First-principles data

- CaLaMnSnO6 (P1): r2SCAN+U and HSE06 (remark: signs depend on the cell's orientation) piezoelectric strain coefficient (d21) 0.1 pC/N, piezoelectric strain coefficient (d22) 0.2 pC/N, piezoelectric strain coefficient (d23) -0.2 pC/N, piezoelectric strain coefficient (d24) 0.1 pC/N, piezoelectric strain coefficient (d25) -1.4 pC/N, piezoelectric strain coefficient (d26) 1.2 pC/N